Simulation summary

Q: What does PBEsol ΔSCF on r²SCAN geometries give for an added Al atom (bonded to 1 O at 1.86 Å and 5 N at 2.02 to 2.10 Å; in the electrode's outer plane against the amorphous HfO2) at Al on Ti's site (in the electrode's outer plane against the amorphous HfO2) in a stack of a-HfO₂/a-SiO₂ between TiN(001) electrodes with 1.7 extra O atoms per nm² (remark: atoms' shifts narrowly missed their lab check; one small model of the interface; the oxide's binding energies are probably too high)?
A: The Al 2p core-level binding energy referenced to EF and calibrated against one experimental peak is 74.57 eV.